First-principles data

GaIn2Sc2N5 (R-3m); r²SCAN (remark: doubtful); electron effective mass m*: 0.51 m₀
ZnAg2CdBa (F222); r²SCAN; formation energy from the elements: -0.2 eV/atom
CsNaHgTe2 (I-4m2); vdW-DF-C09 (remark: without LO-TO splitting); maximum zone-center phonon frequency (no LO-TO splitting): 203 cm⁻¹
ZnHgCd2Se4 (P-4m2); PBEsol; formation energy from the elements: -0.5 eV/atom